DFT results

compound  space group  theory  bulk modulus [GPa]  observed
PrLu8Y7O16(O2)8  Cm  DFT (r2SCAN)  163  -
HfTe4  P4/mcc, tetragonal  r²SCAN+rVV10  33  -
Y5Sn3  P63/mcm  DFT (r2SCAN)  66  -
Pb2CoWO6  C2/m, monoclinic  r²SCAN+U  149  -
Fe5Co6Ge  Immm, orthorhombic  DFT (r2SCAN)  197  -
Nb2Mo2AlC3  P63/mmc  DFT (r2SCAN)  236  -
Zr5Sn3O  P6_3/mcm, hexagonal  r²SCAN+rVV10  133  -
Pr2Pt6Ga  C2/m, monoclinic  DFT (r2SCAN)  160  -
Li2Ni2N  P4/mmm  DFT (r2SCAN)  115  -
Cu2GaGePS3  Cm, monoclinic  DFT (r2SCAN)  85  -
normal spinel MgAl2O4  -  r²SCAN+U  201  bulk modulus = 197 GPa (spinel, adiabatic)
TaRu2Pt  P4/mmm, tetragonal  DFT (r2SCAN)  303  -
Y3S2  R-3m  DFT (r2SCAN)  77  -
LiYS2  R-3m, rhombohedral  r²SCAN+rVV10  54  -
Mn6Zn2CN  P4/mmm, tetragonal  DFT (r2SCAN)  118  -
Dy3Ag6Sn5  Immm  r²SCAN+rVV10  87  -